DFT results

| Crystal | Symmetry | System | Theory | Remark | Result |
|---|---|---|---|---|---|
| Co5Sb4 (cobalt antimonide) | I4/m, No. 87 | - | SevenNet-l3i5 (machine-learned potential) | - | bulk modulus 87 GPa |
| Zr3MoAl2N2 | P3m1 | Bi substituting for Zr (site 1 of 3), 1 in 12 | DFT (PBEsol) | - | density of states within about 0.4 eV of the Fermi level 0.417 states/eV per atom |
| CoNi3Cu2 | P-3m1 | - | DFT (PBEsol) | - | lattice constant a 4.934 Å; lattice constant c 6.083 Å; density 9.376 g/cm³; mean distance to the nearest neighbour 2.427 Å; shortest distance between two atoms 2.407 Å |
| RuRhNi2Al4 | P4/mmm | Ag substituting for Ru, 1 in 4 | DFT (PBEsol) | - | density of states within about 0.4 eV of the Fermi level 0.453 states/eV per atom |
| FeAl6 | Cmcm | Hf substituting for Al (site 2 of 3), 1 in 24 | DFT (r2SCAN) | - | substitution energy -0.2 eV |
| (001)-oriented HfTiSi2O8 surface | Immm, No. 71 | thickness t = 9.6 Å | DFT (PBEsol) | - | electron affinity 6.2 eV |
| BaCeN2 | P63/mmc | (11-20) surface, 7.3 Å film | DFT (PBEsol) | - | surface energy 0.7 J/m2 |
| Zr4GeC2As | - | (11-20) film, about 8 Å thick, with Hf for the outermost Zr | hybrid DFT (HSE06) | - | density of states within about 0.2 eV of the Fermi level 0.280 states/eV per atom |
| (10-10)-oriented Sc3Sb2S surface | P-3m1, No. 164 | thickness t = 13.6 Å | optB88-vdW | - | work function 3.9 eV |
| Cu3AgGe2S6 | P1, No. 1 | - | BEEF-vdW | doubtful: it includes the strain energy of another functional's geometry | energy of mixing from Cu2GeS3 and Ag2GeS3 in the Imm2 structure 7.600 meV/atom |
| TiVZn4 | P4/mmm | - | DFT (PBEsol) | - | density of states within about 0.2 eV of the Fermi level 0.568 states/eV per atom; shear modulus (Hill average) 55.44 GPa; Young's modulus (Hill average) 145.1 GPa; elastic constant C11 181.2 GPa; elastic constant C12 88.23 GPa; elastic constant C13 111.2 GPa |
| La3Ta2N6 (lanthanum tantalum nitride) | - | (101) thin film, approximately 12 Å thick, with Cr on the outermost Ta sites | DFT (r2SCAN) | - | density of states within about 0.2 eV of the Fermi level 0.141 states/eV per atom; spin polarisation near the Fermi level 64.34 %; largest spin moment on one atom 2.039 μB |
| ScZrIn intermetallic | P63/mmc, No. 194 | (10-10) surface plane, thickness t = 4.3 Å | rev-vdW-DF2 | - | work function 3.6 eV |
| Sr2ScNbO6 | P21/c | (010) surface, 11.4 Å film | hybrid DFT (HSE06) | - | mean distance to the nearest neighbour 2.044 Å; distance between the film's outermost nuclei 10.47 Å; shortest distance between two atoms 1.830 Å |
| AgAuSn intermetallic | F-43m, No. 216 | (110) surface plane, thickness t = 13.6 Å | r²SCAN+SOC | doubtful: it includes the strain energy of another functional's geometry | surface energy 0.8 J/m2 |
| CuCo2O4 | Fd-3m | neutral O vacancy, 28-atom cell | DFT (r2SCAN) | - | density of states within about 0.4 eV of the Fermi level 0.578 states/eV per atom; spin polarisation near the Fermi level -38.97 %; net spin moment of the cell 2.001 μB; largest spin moment on one atom 0.421 μB |